DFT results

Formula, Symmetry, System, Method, Remark, Result
W_Ga + H near the interface of amorphous Al2O3 on amorphous InGaZnO4, -, 6.7 Å from interface 1 on the amorphous InGaZnO4 side, DFT-r2SCAN, one site in one model; includes a wider rearrangement of the stack; not checked against measurements, "ΔE_pass relative to H2 molecules, EF at mid-gap of a-InGaZnO4 (negative = exothermic) -1.38 eV"
F–H bond scission of HF* to F* + H* over the Al termination of θ-CuAl2(001), -, -, harmonic transition-state theory on r2SCAN+rVV10//rev-vdW-DF2, the same calculation in rev-vdW-DF2 missed its lab check on barriers; the saddle is mainly another motion than the bond's breaking, "log10 of the rate constant of the forward reaction in s⁻¹ at 200 °C 12.2; log10 of the rate constant of the forward reaction in s⁻¹ at 300 °C 12.4; log10 of the rate constant of the forward reaction in s⁻¹ at 400 °C 12.5; log10 of the reverse rate constant in s⁻¹ at 300 °C, per site at unit coverages -1.5; log10 of the fraction of gas-phase collisions with the surface that lead to reaction at 300 °C -0.2"
interstitially incorporated K in amorphous TiSi2O6, -, "q = +1 e, averaged over the simulation cells", DFT-r2SCAN, a learned potential made the glass, Bader atomic charge of K at the TS of the hop 0.88 e; total magnetization at the diffusion saddle point 0 Bohr magnetons; first-neighbor distance of K at the saddle point for migration 2.42 Å; deformation energy of the glass at the diffusion transition state 0.71 eV
hafnium at an interstitial site near the junction of monoclinic-phase HfO2(001) and amorphous SiO2, -, "on the a-SiO2 side, 1.1 Å from interface 2, bonds to O: 5 at charge +4, 6 at charge -2", DFT-HSE06, one site in one model; the defect moves or rebonds away from this site, "net magnetic moment (spin only) in charge state 0 0.00 Bohr magnetons; distance from the Hf atom to its nearest bonded neighbor, O, in the 0 charge state 1.978 Å; q_IAO(Hf), charge state 0 1.61 e"
"Ru (0001), bare", -, "reaction Hf(NMe2)4 → C8H23HfN4* + H* (by C-H scission; Hf(NMe2)4 = tetrakis(dimethylamido)hafnium) at a full inhibitor layer of methanethiol (bound by MeSH → CH3S* + ½ H2; 6.3 per nm²), less one molecule per cell,, 1.57 nm² slab cell, gas phase at 10 Pa", transition-state theory on optB88-vdW//r2SCAN+rVV10, "not checked against measurements; the inhibitors move aside, over an unknown barrier; with estimated vibrations", "kB T² d ln k/dT for the reaction from the adsorbed state at 250 °C 0.63 eV; log10 k_fwd (k_fwd in s⁻¹, adsorbed reactant) at 250 °C 7.0; log10 of the reverse rate constant in s⁻¹ at 250 °C 9.5; log10 of the probability of reaction per gas-surface collision at 250 °C -10.5"
a-InGaZnO (In:Ga:Zn = 3:2:1), -, "O atom (bonded to 2 In and 1 Ga; 3.77 Å from the defect) at interstitial H (charge +1; as a hydroxyl; nearest metals In at 2.4 Å, In at 2.6 Å, Ga at 2.6 Å, Ga at 2.6 Å and Zn at 2.7 Å)", LAK on r2SCAN geometries, such values missed their lab check; a learned potential made the glass, ¹⁷O quadrupolar coupling constant C_Q 4.86 MHz
clean anatase TiO2(101) surface, -, "ordered monolayer of the carboxylic acid C5H10O2 (R-COOH → RCOO* + H*, R = butyl, H* on a surface anion), Γ = 5.17 molecules nm⁻², 2/cell", rev-vdW-DF2, "this kind of calculation missed its lab check; such changes were mostly too negative; protons moved, so the layer isn't quite the equation's product", "ΔΦ (vacuum level shift, no band bending) -1.55 eV"
bare Pt(111), -, "reaction Hf(NMe2)4 → C8H23HfN4* + H* (by C-H scission; Hf(NMe2)4 = tetrakis(dimethylamido)hafnium) at a full inhibitor layer of bis(dimethylamino)dimethylsilane (bound by SiMe2(NMe2)2 → SiC6H17N2* + ½ H2; 1.2 per nm²), less one molecule per cell,, 1.67 nm² cell, gas at 10 Pa", transition-state theory on rev-vdW-DF2//r2SCAN+rVV10, not checked against measurements; assumes that the H is carried off; with estimated vibrations, "log10(r_net / s⁻¹) per site at 150 °C, competing reactions neglected 1.6; log10(r_net / s⁻¹) per site at 250 °C, competing reactions neglected 3.6; log10(r_net / s⁻¹) per site at 350 °C, competing reactions neglected 4.0"
cubic CoSi2 (cobalt disilicide), Fm-3m, Ru diffusing interstitially, RPBE on r2SCAN geometries, not checked against measurements, "migration barrier in all three dimensions 2.44 eV; formation energy of the highest transition state for Ru migration, referenced to bulk Ru 2.03 eV"
cubic Ni (nickel), Fm-3m, "silver as a solute on the (111) face, Ag_ad attached to the A step, unreconstructed (557) vicinal with 12.0 Å wide terraces, step coverage 1 Ag per 7.3 Å", RPBE on rescaled PBEsol geometries, -, Ag magnetic moment 0.0 Bohr magnetons
zinc-blende GaAs, F-43m, "Mn on Ga's site, net spin 4 μB at charge 0 and 5 μB at charge -1", HISS, depends on the cell's size; such values missed their lab check, "Franck–Condon relaxation energy in charge state 0 after a vertical transition from charge state -1 0.04 eV; S (q = 0, from the q = -1 geometry) 2.3; effective harmonic phonon energy of the q = 0 potential energy curve in the 0/-1 configuration coordinate diagram 15 meV; Franck–Condon relaxation energy in charge state -1 after a vertical transition from charge state 0 0.05 eV; S (q = -1, from the q = 0 geometry) 2.7; effective harmonic phonon energy of the q = -1 potential energy curve in the 0/-1 configuration coordinate diagram 18 meV"
amorphous In-Ga-Zn oxide (In:Ga:Zn = 1:4:1), -, "O atom (bonded to 4 Ga; 2.50 Å from the defect) at interstitial H (charge +1; as a hydroxyl; nearest metals Ga at 2.4 Å, Ga at 2.6 Å, In at 2.6 Å, Ga at 2.8 Å and Ga at 2.9 Å)", DFT-r2SCAN, "such values missed their lab check; a learned potential made the glass; includes a lasting rearrangement of the glass; the sign means little, as η is near 1", ¹⁷O quadrupolar coupling constant C_Q -3.42 MHz; ηQ 0.99
"initially bare MgO(100), after adsorbing 11.4 HF per nm²", -, "removal of one surface atom as MgF2(g), 1.41 nm² cell", r2SCAN+rVV10, "not checked against measurements; a rebuilt layer, which a real surface needn't reach; an upper bound", "minimum removal energy over the sites sampled, any ligands coming from the surface 5.67 eV"
"ZrO2 with the monoclinic P21/c structure, Cd acceptors on 3.12% of the cation sublattice, O-site vacancies (1.56%) providing charge compensation", -, "0 GPa, Zr31CdO63 quasirandom supercell, single configuration", DFT-HSE06, not checked against measurements, computed electronic band gap (counting any defect levels) 5.15 eV
a-InGaZnO (In:Ga:Zn = 2:1:2), -, "Zn atom (bonded to 4 O at 1.91 to 2.07 Å), pristine structure from quench run 2", DFT-r2SCAN, "such values missed their lab check; a learned potential made the glass; the sign means little, as η is near 1", ⁶⁷Zn NMR quadrupolar coupling parameter C_Q 18.3 MHz; ηQ 0.97
the gas-phase reaction Si3H8 → Si(SiH3)2 + H2, -, -, transition-state theory on ωB97M(2)//PBE0-D3(BJ), not checked against measurements; the saddle lies below the separated products, log10(k∞/s⁻¹) at 200 °C -9.1; log10(k∞/s⁻¹) at 300 °C -5.2; log10(k∞/s⁻¹) at 400 °C -2.4
the second transition state in the aqueous cleavage of the Si-O bond of Si(OSiH3)2(CH3)-OSiH3 (a cluster model of a low-k organosilicate) by water, -, "3 further explicit waters, in pure water, associative path; at this point: H transfer", B3LYP-D4/C-PCM, -, Si(central)–O(leaving) bond length 1.801 Å; magnitude of the unstable-mode frequency 505 cm-1
crystalline InGaZnO4 (R3m) containing 7.7×10²⁰ cm⁻³ of substitutional Hf on 6.25% of the Zn positions, -, "Ga and Zn on separate crystal planes, periodically arranged neutral dopants, cell fixed to the undoped r2SCAN one, spin-orbit interaction omitted", LAK on r2SCAN geometries, the same calculation in HSE06 missed its lab check, computed change in Eg on adding as many electrons to the undoped host in jellium 0.020 eV; shift of the absorption edge to higher energy in the dopant-free host with the same number of extra electrons in jellium 1.433 eV; optical mass of the pristine host at the same free-electron density with compensating jellium 0.496 m_0; unscreened plasma frequency of the undoped host with the same number of electrons in a jellium background 2.06 eV
gas-phase dissociative ionization e⁻ + BMe2 → BMe⁺ + CH3 + 2 e⁻, -, -, B2GP-PLYP-D3(BJ)//ωB97X-D3(BJ), not checked against measurements, thermochemical threshold at 0 K 11.84 eV
"freestanding HfO2 membrane with (001) faces and 6 cation layers, derived from the tetragonal P42/nmc polymorph", -, "orientation given for a 3.6 × 3.6 × 5.2 Å bulk cell, each surface carrying 1 adsorbed HF per 25 Å²", r2SCAN+rVV10, "not checked against measurements; the film left that phase as it relaxed, and what it became depends on the search; sensitive to the arrangement of H", cation Bader charge averaged over cation layer 1 (layer 1 at the face with the higher vacuum level) 2.65 e; cation Bader charge averaged over cation layer 2 (layer 1 at the face with the higher vacuum level) 2.65 e; cation Bader charge averaged over cation layer 3 (layer 1 at the face with the higher vacuum level) 2.65 e; cation Bader charge averaged over cation layer 4 (layer 1 at the face with the higher vacuum level) 2.65 e; cation Bader charge averaged over cation layer 5 (layer 1 at the face with the higher vacuum level) 2.65 e; cation Bader charge averaged over cation layer 6 (layer 1 at the face with the higher vacuum level) 2.65 e
subsurface interstitial H under the Al/Ni-terminated NiAl(110) surface, -, "1.4 H atoms/nm², most stable site 2.15 to 4.3 Å deep", rev-vdW-DF2, -, signed vertical distance of H above the clean slab's top atoms -3.15 Å; H–Ni nearest-neighbour distance 1.58 Å; partial charge on H from Bader analysis -0.59 e
a-SiC:H with 42 at.% H (modeled as Si40C44H60), -, "one H2O molecule, most favorable site in one cell, center to nearest glass atom 2.94 Å before insertion, shortest contact after insertion 2.05 Å for H–H", r2SCAN+rVV10, not checked against measurements; the glass is a bond-switching model, incorporation energy relative to the isolated gas species (negative if bound) -0.48 eV; vibrational zero-point contribution to the solution energy E_sol 0.04 eV
gaseous PH2I, -, name: iodophosphine, ωB97X-D3(BJ), -, P(center)–H(ligand) distance 1.414 Å; r(P-I) 2.425 Å; angle H-P-H 93 °; θ(H–P–I) 96 °
wurtzite GaN, P63mc, "Zn on Ga's site, charge 0, spin 1/2, about Cs symmetry, nucleus: Zn with 4 N at 1.98 to 2.15 Å, part of the defect, 2.15 Å from the atom with the most spin", PBEsol on HSE06 geometries, -, ⁶⁷Zn quadrupolar coupling constant CQ 27.9 MHz; Voronoi spin population of the atom 0.032 electrons